Simulation summary

compound & space group & theory & result \\
\hline
Y11Co4Al9 & Cmmm, orthorhombic & r2SCAN & largest local spin moment inside an integration sphere 1.09 μ_B; energy change from the most favourable altermagnetic order to the most favourable competing order -11 meV per magnetic atom \\
YSc2Zn6 & P6/mmm, hexagonal & r2SCAN & yttrium 4d occupation number per atom 2.8; centre of gravity of the occupied Y 4d states with respect to the Fermi energy -2.11 eV; scandium 3d occupation number per atom 2.1; centre of gravity of the occupied Sc 3d states with respect to the Fermi energy -1.57 eV; zinc 3d occupation number per atom 9.9; centre of gravity of the occupied Zn 3d states with respect to the Fermi energy -7.32 eV \\
Y2Co5B4 & Fmmm, orthorhombic & r2SCAN & bulk modulus B0 192 GPa \\
LiLaIn2Cl6 & C2/m & r2SCAN+rVV10 & mh* (∥ b) 1.3 m_0; hole effective mass at 12° from the a axis 2.2 m_0; hole effective mass at 12 degrees from the direction perpendicular to the ab plane 3.3 m_0 \\
C6H4Br2S3 & P21/c, monoclinic & r2SCAN & r2SCAN band gap without spin-orbit coupling 3.07 eV \\
Pr2PdGa12 & P4/nbm, tetragonal & r2SCAN & dNN(Ga–Ga) 2.46 Å; shortest Pd–Ga bond length 2.55 Å; shortest Pr–Ga bond length 3.20 Å \\
Na2Hg2PoO6 & C2/m, monoclinic & r2SCAN & heat of formation -0.96 eV per atom \\
RbBaAs & Pnma, orthorhombic & r2SCAN+rVV10 & electron effective mass for density of states calculations 0.25 m_0; effective DOS Nc (T = 300 K) 3.2e+18 cm^-3; CB1–CB2 separation 0.54 eV; effective mass of holes 1.3 m_0; valence-band density-of-states effective mass 1.6 m_0; NV (300 K) 4.9e+19 cm^-3 \\